Computed values

Compound & Symmetry & Case & Method & Outer atoms move out from slab middle (F) [Å] \\
\hline
YOF & Pnma & (100) surface, ending in F over Y & r2SCAN & -0.06 \\